1. a-InGaZnO4 at a low density of 4.75 g/cm³, O atom (bonded to 1 In, 1 Ga and 1 Zn; 3.31 Å from the defect) at an O vacancy (charge 0; the missing O was bonded to 1 In and 3 Zn; nearest metals Zn at 1.6 Å, In at 1.6 Å, Zn at 2.3 Å, Zn at 3.0 Å and Zn at 3.1 Å): HSE06 on r2SCAN geometries (remark: such values missed their lab check; a learned potential made the glass; includes a lasting rearrangement of the glass) C_Q (e²qQ/h) of ¹⁷O 4.56 MHz